gaseous Mo(HCOO)(OH)I2 by ωB97M-V//ωB97X-D3(BJ) => ground-state spin multiplicity 3
CoSi2 (space group Fm-3m), Cl on Si's site by DFT-PBEsol (remark: not checked against measurements) => formation energy relative to that of Cl's most stable site (extreme Co-rich limit, where a native defect costs no energy) 0.00 eV, formation energy relative to that of Cl's most stable site (extreme Si-rich limit, where a native defect costs no energy) 1.15 eV, formation energy relative to that of Cl's most stable site (chemical potentials midway between their two extremes) 0.51 eV
thermal ALD of Mo on Mo(321) using CpMo(CO)2(NO) followed by H2O, doses: 10 Pa for 2 s then 100 Pa for 10 s, with 5 s purges by a mean-field microkinetic model on optB88-vdW//rev-vdW-DF2 (worse than guessing on published processes) (remark: this model missed its lab check; every site acts as a step edge in the model; the model has no sink for the precursor's carbon, so any that stays limits growth; saturation is unsure, as dense layers rebuild the surface; no growth of Mo, with solid C favoured; that may be false, as this functional puts deposition too far uphill; not yet steady) => net Mo growth per cycle (100 °C) 0.0053 atoms/nm², net Mo growth per cycle (200 °C) 0.085 atoms/nm²
2H-MoSe2, As(i) defect by DD-RSH-CAM (remark: a lower state may be missing; a charge may not be stable; a further charge may be stable; this method missed its lab check) => highest stable charge 3 e
one Nb atom on a free-standing GaS monolayer missing one S atom from its upper face by RPBE on r2SCAN+rVV10 geometries (remark: not checked against measurements; the atom pulls one of the sheet's from its place; leaving the opening costs more) => barrier to pass through the sheet from its deepest site 2.83 eV
Cl2 on W(110) precovered with 0.5 ML O in threefold hollow sites, (2×1) cell, coverage 0.88 per nm², reacted: split into 2 × Cl (on W), 1 Cl-Cl bond opened by r2SCAN+rVV10 => shortest bond from adsorbate Cl to surface W 2.47 Å
Si(100)-(2×1), with one H on each dimer atom, reaction Si-H* + MoCl5 → Si-MoCl4* + HCl, 1.18 nm² cell by r2SCAN+rVV10 (remark: this method missed its lab check on barriers) => activation barrier (from the adsorbed state) 0.76 eV, transition-state energy (relative to the separated reactants) 0.02 eV
titanium–selenium neutral-atom pair in isolation, lowest electronic state found, head-on collision, by centre-of-mass energy by scalar-relativistic ωB97M-V (remark: not checked against measurements) => distance of closest approach (at 1 eV) 1.723 Å, distance of closest approach (at 3 eV) 1.657 Å, distance of closest approach (at 10 eV) 1.510 Å, distance of closest approach (at 30 eV) 1.304 Å, distance of closest approach (at 100 eV) 1.030 Å, distance of closest approach (at 300 eV) 0.782 Å
gaseous RuO2F, name: fluorodioxoruthenium by B2GP-PLYP-D3(BJ)//ωB97X-D3(BJ) => electronic energy of the quartet relative to the doublet 0.78 eV
amorphous Si3N4 with 4.3 NH2 and 4.3 NH per nm², carrying the product of Mo(C6H6)2 → Mo(C6H6)* + C6H6, reaction Mo(C6H6)* + H2 → MoH(C6H6)* + H* (with that H on an atom that held the fragment, with further changes of bonds), 1.16 nm² cell, gas at 10 Pa by transition-state theory on HSE06-D3(BJ)//r2SCAN+rVV10 (remark: not checked against measurements; a lower path may exist; includes a rearrangement of the surface; its edge-sharing tetrahedra may be unusually reactive; one patch of a glass that a learned potential made; other bonds change too; the adsorbed molecule has a nearly broken bond; the precursor's own reaction is doubtful; the product can fall back, so it assumes a further step that takes 1 s; the slab has a lower form) => log10 of the net rate per site in s⁻¹, ignoring competing reactions (150 °C) -14.0, log10 of the net rate per site in s⁻¹, ignoring competing reactions (250 °C) -12.3, log10 of the net rate per site in s⁻¹, ignoring competing reactions (350 °C) -12.1, log10 of the net rate per site in s⁻¹, ignoring competing reactions (450 °C) -11.9
rutile SnO2 (space group P42/mnm), N on O's site, charge 0, spin 1/2, about C2v symmetry, nucleus: O with 3 Sn at 2.06 to 2.07 Å, 2.93 Å from the atom with the most spin, mean of 4 alike, the higher in isotropic coupling's size of 2 such by PBEsol on HSE06 geometries => isotropic ¹⁷O hyperfine coupling a -1.14 MHz, axial ¹⁷O hyperfine coupling b (A∥ = a + 2b) -3.42 MHz, quadrupole coupling eQVzz/h of ¹⁷O 6.27 MHz, net spin on the atom (in its Voronoi cell) 0.019 electrons
unsupported 6-cation-layer (001) slab cleaved from ferroelectric o-HfO2 (Pca21), polar axis c, with 1 × (F⁻ added on the positive face and H⁺ added on the negative face) per 26 Å² cell by PBEsol on r2SCAN+rVV10 geometries (remark: not checked against measurements) => surface energy (mean of both faces, relative to the crystal and free HF at 0 K) 1.21 J/m², energy relative to the bulk monoclinic (P21/c) phase and free HF at 0 K 389.8 meV per cation, energy of the crystal that it was cut from relative to the bulk monoclinic (P21/c) phase 60.0 meV per cation
BaRh3Pb6 (space group Cmcm), r2SCAN structure, axes c < a < b by LAK + Boltzmann transport with a constant relaxation time (remark: the same calculation in r2SCAN missed its lab check on Hall coefficients for a constant mean free path; the mean Hall coefficient's sign depends on the scattering that is assumed; so anisotropic that a polycrystal's value can lie far from the mean) => ordinary weak-field Hall coefficient at 295 K (negative if electron-like) (field along a) 3.08 ×10⁻¹⁰ m³/C, ordinary weak-field Hall coefficient at 295 K (negative if electron-like) (field along b) 4.50 ×10⁻¹⁰ m³/C, ordinary weak-field Hall coefficient at 295 K (negative if electron-like) (field along c) 1.90 ×10⁻¹⁰ m³/C, ordinary weak-field Hall coefficient at 295 K (negative if electron-like) (averaged over directions) 3.16 ×10⁻¹⁰ m³/C
α-cristobalite SiO2(101) with 4.9 single silanols per nm², Hf atom (in C12H16HfN; bonded to N and 10 C, and to O of the surface) of the adsorbed product of the step O-Hf(MeCp)2(OMe)* + NH3 → O-Hf(MeCp)2(NH2)* + MeOH (earlier: Hf(MeCp)2Me(OMe) binds at O-H and loses Me as CH4), coverage 0.61 per nm² by PBEsol ΔSCF on r2SCAN+rVV10 geometries (remark: not checked against measurements; the product may have lower forms; less sure for a transition metal in a compound) => core-level Hf 4f7/2 binding-energy shift (relative to Hf bonded to O and 11 C in gaseous Hf(MeCp)2Me(OMe)) 0.71 eV
the aqueous cleavage of the Si-O bond of Si(OSiH3)2(OH)-OSiH3 (a cluster model of SiO2) by water (helped by F⁻), 3 further explicit waters, etchant at 1 mol/L, associative path by LC-ωPBE-D3(BJ)/SMD//B3LYP-D4 (remark: this method missed its lab check) => Gibbs energy of the fourth transition state relative to the separated reactants (Si-O breaks, 25 °C) 72.8 kJ/mol, Gibbs energy of the product complex relative to the separated reactants (25 °C) 25.0 kJ/mol
the gas-phase dissociative electron attachment e⁻ + C2H5I → CH3CHI + H⁻, parent molecule: iodoethane by r2SCAN-D4//ωB97X-D3(BJ) (remark: not checked against measurements) => thermochemical threshold energy at 0 K 3.25 eV